First-principles data

| compound | method | net change in energy since the start [eV] |
|---|---|---|
| Si: silicon with 2 B and 1 N added, and 2 Si removed, in charge state −1, structure 1554ee | PBEsol | -2.05 |